DFT results

Task: estimate the r2SCAN meta-GGA result for Na$_{11}$Hg$_{2}$Cd$_{2}$ (P$\bar{3}$m1).
Answer: spectral width of the hyperbolic region 0.00 eV, CIELAB chroma C*$_{ab}$ 6, CIE L* 92, CIELAB red–green component -2, colour coordinate b* 6 and minimum plasma energy over polarizations 3.62 eV

Q: What does r2SCAN meta-GGA give for BaZnOS (barium zinc oxysulfide) (Cmcm)?
A: The frequency of the highest optical mode at q = 0 neglecting LO–TO splitting is 608 cm^-1, the position of the strongest Raman peak between 120 and 400 cm⁻¹ is 190 cm^-1, the Raman scattering efficiency of the strongest peak in the 120–400 cm⁻¹ range is 97.4 10⁻⁹ per cm and steradian, the total Raman scattering efficiency in the 120–400 cm⁻¹ range (excluding LO modes) is 226.7 10⁻⁹ per cm and steradian and the fraction of the full spectrum's integrated Raman intensity due to the strongest line from 120 to 400 cm⁻¹ is 42 %.

Task: estimate the phonons alone in r²SCAN, at 300 K result for ThPaB4C2 (Pmm2).
Answer: mean free path of conduction electrons at 300 K with the r2SCAN meta-GGA 8.7 nm

Task: estimate the r²SCAN, on the structure from HSE06 result for NaLuTi$_{2}$O$_{6}$ (R3).
Answer: optical relative permittivity at the r²SCAN level 4.49

Q: What does HSE06 hybrid DFT give for KZnSb (P6$_{3}$/mmc)?
A: The theoretical band gap is 1.25 eV.

Q: What does PET-MAD, anharmonic (SCPH), on a structure that the potential relaxed and DFT didn't give for BeZn$_{2}$P$_{2}$ (P4$_{2}$/nmc) (temperature: 300)?
A: The lowest static mode wavenumber in the superlattice at 300 K from SCPH using a machine-learned force field is -45 cm^-1, the SCPH static frequency of the lowest cell-doubling phonon at 300 K with an MLIP is -39 cm^-1, the static frequency of the lowest-lying zone-centre optic mode, provided it is polar, at 300 K by SCPH with a machine-learning interatomic potential is -45 cm^-1 and the anharmonicity measure σ including zero-point motion at 300 K from SCPH with a machine-learned potential is 0.32.

Q: What does vdW-DF3-opt2 give for As$_{2}$Se$_{3}$ (arsenic triselenide) (R$\bar{3}$m)?
A: The theoretical band gap is 0.17 eV.
As measured, As2Se3 (amorphous) has an optical gap of 1.76 eV (300 K, liquid quenched).

Q: What does r2SCAN meta-GGA give for Mg$_{2}$GeS$_{4}$ (Pnma)?
A: The average volume per atom is 20.6 Å3/atom.